First-principles data

Q: What does r2SCAN+rVV10 give for a top Mg atom (originally bonded to 5 Cl) carrying 1 CF3COO (the surface has 1 Cl fewer) on (101̄4) facet of MgCl₂ (1.56 nm² surface cell)?
A: The Bader charge of the Mg atom is 1.75 e, the total Bader charge of the ligands is -0.95 e, the outward displacement of the Mg atom is 0.05 Å, the length of the Mg atom's shortest bond to the surface is 2.37 Å and the number of the Mg atom's remaining bonds to the surface is 4.